Simulation summary

1. orthorhombic SbVTe4 (Pmn2_1), -2% equibiaxial strain in (001): PBE+D3(BJ) average DOS within approximately ±0.4 eV of the Fermi level 0.696 states/eV per atom
2. Ni4FePt3 (I4/mmm): PW91 net magnetization 0.84 Bohr magnetons per atom
3. cubic EuTe (Fm-3m), +2% strain applied along the [111] axis: PET-OMat-S (machine-learned potential) ΔE vs. the undeformed cell 1.656 meV per atom, axial stress under uniaxial loading (tensile positive) 0.778 GPa
4. ZnCu2 (I4/mmm), +2% biaxial strain in the (001) plane: revPBE average DOS within approximately ±0.2 eV of the Fermi level 0.306 states/eV per atom, ⟨vF⟩ 11.38 10⁵ m/s, average of the two in-plane principal stresses (tension taken as positive) 0.206 GPa
5. monoclinic GeSi3C3Sn (C2): PET-OMAD-S (machine-learned potential) mean atomic volume 13.8 Å³ per atom
6. monoclinic LaAlTa2S8 (Cm): GGA-PBE lattice parameter a 18.32 Å, length of lattice vector b 4.783 Å, unit cell dimension c 6.670 Å, calculated density 4.494 g/cm3, nearest-neighbor distance averaged over all atoms 2.342 Å, conventional-cell β 97.48 °
7. cubic CuGaC (F-43m): BLYP mean atomic volume 12.1 Å³ per atom
8. tetragonal ScBiO4 (I-4): SevenNet-l3i5+D3(BJ) (machine-learned potential) enthalpy of formation -1.60 eV atom⁻¹
9. orthorhombic NbCr3C4 (Pmmm): PET-OMat-S (machine-learned potential) isotropic shear modulus μ (Hill approximation) 134.5 GPa, isotropic Young's modulus in the Voigt–Reuss–Hill (VRH) scheme 336.9 GPa, Poisson's ratio from the Hill-averaged bulk and shear moduli 0.252, polycrystalline P-wave velocity 7.867 km/s, S-wave velocity of the polycrystalline material 4.527 km/s, elastic Debye temperature θD 709.4 K
10. triclinic ordered Sn0.25Ge0.25Si0.5O2 (P1), +1.2% equibiaxial strain in (001): PW91 mean atomic volume 15.1 Å³ per atom
11. tetragonal YNi2B2C (I4/mmm): GGA-PBE average DOS within approximately ±0.2 eV of the Fermi level 0.502 states/eV per atom
12. tetragonal LaYGa2O6 (P4/mmm), pressure: 3 GPa: HSE06@PBE computed Eg^dir 5.338 eV